orthorhombic Ag1 Pd5 Y2 in Pbam, No. 55 by r2SCAN meta-GGA => unscreened free-electron (Drude) plasma energy 4.25 eV, lowest plasmon energy 0.86 eV, spectral width of the transmission window above the plasmon 0.09 eV, fraction of incident sunlight absorbed by an opaque specimen 48 %, T$_{lum}$ (film thickness 10 nm) 17 %, hyperbolic spectral bandwidth Δ(ħω) 0.00 eV
cubic Co1 Mn1 Ni1 Si1 in F-43m, No. 216 by r2SCAN meta-GGA => unscreened free-electron (Drude) plasma energy 6.08 eV, lowest plasmon energy 1.41 eV, spectral width of the transmission window above the plasmon 0.00 eV, fraction of incident sunlight absorbed by an opaque specimen 48 %, T$_{lum}$ (film thickness 10 nm) 25 %, mean ε2 over 800–2500 nm (interband only, no Drude term) 1.6
tetragonal Cu1 Zr8 in I4/mmm, No. 139 by r2SCAN meta-GGA => unscreened free-electron (Drude) plasma energy 2.95 eV, smallest eigenvalue of the unscreened plasma frequency tensor 2.87 eV, lowest plasmon energy 16.32 eV, −Re(ε)/Im(ε) at a wavelength of 633 nm 0.42, fraction of incident sunlight absorbed by an opaque specimen 34 %, T$_{lum}$ (film thickness 10 nm) 25 %
cubic Cu1 Fe1 Ni1 Rh1 in F-43m, No. 216 by r2SCAN meta-GGA => unscreened free-electron (Drude) plasma energy 4.73 eV, −Re(ε)/Im(ε) at a wavelength of 633 nm 0.01, fraction of incident sunlight absorbed by an opaque specimen 36 %, T$_{lum}$ (film thickness 10 nm) 12 %, mean ε2 over 800–2500 nm (interband only, no Drude term) 40
hexagonal Er1 Mg2 in P6$_{3}$/mmc, No. 194 by r2SCAN meta-GGA => unscreened free-electron (Drude) plasma energy 3.51 eV, smallest eigenvalue of the unscreened plasma frequency tensor 3.35 eV, lowest plasmon energy 11.60 eV, −Re(ε)/Im(ε) at a wavelength of 633 nm 0.43, fraction of incident sunlight absorbed by an opaque specimen 32 %, T$_{lum}$ (film thickness 10 nm) 36 %
tetragonal Au1 Hf3 Pt12 in P4/mmm, No. 123 by r2SCAN meta-GGA => unscreened free-electron (Drude) plasma energy 3.77 eV, smallest eigenvalue of the unscreened plasma frequency tensor 2.75 eV, fraction of incident sunlight absorbed by an opaque specimen 42 %, T$_{lum}$ (film thickness 10 nm) 13 %, hyperbolic spectral bandwidth Δ(ħω) 0.00 eV, mean ε2 over 800–2500 nm (interband only, no Drude term) 30
MgZr2C in P63/mmc by r2SCAN meta-GGA => unscreened free-electron (Drude) plasma energy 3.62 eV, smallest eigenvalue of the unscreened plasma frequency tensor 2.46 eV, lowest plasmon energy 6.12 eV, −Re(ε)/Im(ε) at a wavelength of 633 nm 0.25, fraction of incident sunlight absorbed by an opaque specimen 48 %, T$_{lum}$ (film thickness 10 nm) 45 %
monoclinic Cu2 Ni3 Zn2 in C2/m, No. 12 by r2SCAN meta-GGA => unscreened free-electron (Drude) plasma energy 5.51 eV, smallest eigenvalue of the unscreened plasma frequency tensor 5.45 eV, lowest plasmon energy 11.41 eV, −Re(ε)/Im(ε) at a wavelength of 633 nm 0.46, fraction of incident sunlight absorbed by an opaque specimen 33 %, T$_{lum}$ (film thickness 10 nm) 26 %